DFT results

compound & symmetry & case & functional & remark & result \\
\hline
Fe$_{3}$Ge & Pm$\bar{3}$n & - & PBEsol+DMFT & - & highest long-lived on-site d-electron moment in the paramagnetic (PM) phase 1.480 Bohr magnetons; highest instantaneous on-site magnetic moment of the d electrons 2.191 Bohr magnetons; quasiparticle mass enhancement 1/Z 3.488 \\
ordered Ta$_{0.5}$Nb$_{0.5}$N & Pmma & 1 + 1 superlattice & PET-OMat-S (machine-learned potential) & - & bulk modulus B 338 GPa \\
ordered InBr$_{0.5}$Cl$_{0.5}$ & P4/mmm & 1 + 1 superlattice & PBEsol & - & heat of formation -0.7 eV/atom \\
GeIr$_{2}$Sc & I4/mmm & - & SevenNet-0 (machine-learned potential) & - & heat of formation -0.7 eV/atom \\
Mg2Pt2AlGa & P-3m1 & 2 + 2 superlattice & WC+SOC & - & electronic density of states near the Fermi level (within about 0.4 eV) 0.319 states/eV per atom \\
V$_{4}$W & I4/m & - & r2SCAN & - & average volume per atom 14 Å^3/atom \\
Al$_{2}$Ca$_{2}$GePd$_{2}$Si & Pm & 2 + 2 superlattice & PET-OMat-S (machine-learned potential) & - & heat of formation -0.6 eV/atom \\
zircon-type AsDyO$_{4}$ & - & - & PBEsol & - & heat of formation -2.4 eV/atom \\
O1-NiO$_{2}$ & - & - & r2SCAN & doubtful: it includes the strain energy of another functional's geometry & heat of formation -0.9 eV/atom \\
Sr4RhAu & Pmmn & 2 + 2 superlattice & r2SCAN & - & heat of formation -0.4 eV/atom \\
Cs2CaMgSb2 & P-4m2 & - & PBEsol & - & Debye temperature from elastic wave velocities 158.0 K \\
CdInSbSe & R3m & - & PET-OMat-S (machine-learned potential) & - & average volume per atom 33 Å^3/atom \\